First-principles data

Sc4CoIr in F-43m by DFT-r2SCAN (remark: the magnetic order is undecided) → net moment 0.07 μB per atom
PtCu2Be9 in P-4m2, (101) surface by DFT-r2SCAN → surface energy 2.29 J/m²
anti-NiAs-type RhB by DFT-r2SCAN → density 9.35 g/cm³, energy above competing phases -64 meV/atom, cohesive energy 6.25 eV/atom, states at Fermi level 0.13 per eV per atom
Cr2B9P13 in R3m by DFT-HSE06 → calculated band gap 0.74 eV
Au2In in I4/mmm by DFT-r2SCAN → net moment 0.00 μB per atom
Mg32TeSe25S6 in P-6m2, (20-21) surface by DFT-r2SCAN → surface energy 0.64 J/m²
BaZnO2 in P3121 by HISS → calculated band gap by HISS 4.70 eV, calculated excess of the least direct gap over the band gap by HISS 0.02 eV
Ca4Cd2As2Se3 in P-3m1 by r²SCAN+rVV10 → energy of formation -1.60 eV per atom